DFT results

Formula & Space group & System & Theory & Result \\
\hline
Nb2MoGa2 & P4/mbm & (101) surface, 10.9 Å film & PET-MAD-S 1.6 (machine-learned potential) & surface energy σ 2.5 J/m² \\
YGe & #15 & - & HSE06 & mean density of states in a window of roughly ±0.4 eV centred on EF 0.499 states/eV per atom \\